Computed values

formula; system; functional; remark; core-level C 1s binding-energy shift (relative to C bonded to N and 3 C in gaseous SiH2(NHtBu)2) [eV]; initial-state part of the C 1s shift (relative to C bonded to N and 3 C in gaseous SiH2(NHtBu)2) [eV]; final-state (screening) part of the C 1s shift (relative to C bonded to N and 3 C in gaseous SiH2(NHtBu)2) [eV]
(101) face of alpha-cristobalite SiO₂ carrying 4.9 hydroxyls per square nanometre as single silanols; "C atom (in a molecule with no bond to the surface; bonded to N and 3 C; one of 2 alike) of intact adsorbed SiH2(NHtBu)2, adsorbed at a surface density of 0.61 × 10¹⁴ per cm²"; r2SCAN ΔSCF on r2SCAN+rVV10 geometries; not checked against measurements; 0.35; 0.97; -0.62